Simulation summary

compound, symmetry, system, method, remark, result
diamond cubic Si, Fd-3m, "H–Pd defect pair (H_i–Pd_Si), total magnetization (μB): 0 for q = +1, 1 for q = 0", DFT-r2SCAN, "the carrier changes its orbital on the way; such barriers missed their lab check, and real ones can be far lower", "activation barrier for capture of an electron at charge +1, Marcus model 0.41 eV; classical activation energy for hole capture at charge 0, from the CC diagram 0.17 eV; nonradiative hole capture barrier in the Marcus approximation, charge state 0 before capture 0.07 eV"
monoclinic HfO2, -, "Os substitutional on Hf, total magnetization (μB): 0 for q = -2, 1 for q = -3", DFT-HSE06, "a lower electronic state was found; one charge is never the lowest (negative U); one vibration describes it poorly; from an extrapolated curve; such barriers missed their lab check, and real ones can be far lower", "activation barrier for capture of an electron at charge -2, Marcus model 0.37 eV"